First-principles data

Compound & Space group & Case & Functional & Calculated band gap in the photodiode [eV] \\
\hline
Si11As4 & F-43m & wavelength: 850, thickness: 600, diameter: 5, bias: 1.2, gap: G0W0, bands: hse06 & G0W0@r2SCAN, with r2SCAN's spin-orbit correction & 1.17 \\
ZnGeSe3 & C2221 & wavelength: 470, thickness: 500, diameter: 20, bias: 1.2, gap: HSE06, bands: semilocal & HSE06, with r2SCAN's spin-orbit correction & 2.26 \\